Computed values

compound	symmetry	case	theory	wavenumber below which modes carry 50% of the heat in a polycrystal with 100 nm grains [1/cm]	wavenumber below which modes carry 90% of the heat in a polycrystal with 100 nm grains [1/cm]
Ba2ZnS3	Pnma	at 600 K	r2SCAN+rVV10	43	101
trigonal ZnGeSe2	P3m1, trigonal	at 300 kelvin	r2SCAN+rVV10	53	95
triclinic gadolinium zirconium oxide Gd4Zr3O12	P-1, triclinic	at 300 kelvin	r2SCAN	71	193
monoclinic gallium aluminum nitride GaAl2N3	Cc, monoclinic	at 300 kelvin	r2SCAN	156	363